DFT results

When an unsupported 2-cation-layer Hf₀.₅Zr₀.₅O₂ (001) slab cleaved from the monoclinic P21/c phase (alternating Hf/Zr layers, coverage of 2 H₂O per 27 Å² surface cell on each side) is calculated with r²SCAN+rVV10 (remark: not checked against measurements), the energy relative to the bulk monoclinic (P21/c) phase and free H2O at 0 K is -46.5 meV per cation.